DFT results

Q: What does r2SCAN meta-GGA give for an O atom (bonded to 1 In, 1 Ga and 1 Zn; 3.15 Å from the defect) at an O vacancy (charge +2; the missing O was bonded to 2 Ga and 1 Zn; nearest metals Ga at 2.3 Å, Zn at 2.4 Å, Ga at 2.4 Å, Ga at 3.1 Å and In at 3.5 Å) in InGaZnO4 in the amorphous state (remark: not checked against measurements; a learned potential made the glass; without the cell's charged background, about 0.2 eV higher per unit of positive charge; with the core hole its sign may differ)?
A: The O 1s binding energy shift without final-state effects, relative to the O average in the defect-free film is -0.39 eV and the initial-state O 1s core-level binding energy shift relative to the same atom in the defect-free structure is -0.10 eV.

Task: estimate the r2SCAN meta-GGA result for an O atom (bonded to 4 Zn; 3.48 Å from the defect) at interstitial H (charge +1; as a hydroxyl; nearest metals Ga at 2.5 Å, Zn at 2.6 Å, Zn at 2.6 Å, Ga at 2.7 Å and In at 2.7 Å) in amorphous In-Ga-Zn oxide (In:Ga:Zn = 1:1:2) (remark: not checked against measurements; a learned potential made the glass; without the cell's charged background, about 0.2 eV higher per unit of positive charge; with the core hole its sign may differ).
Answer: O 1s binding energy shift without final-state effects, relative to the O average in the defect-free film -0.12 eV and initial-state O 1s core-level binding energy shift relative to the same atom in the defect-free structure 0.06 eV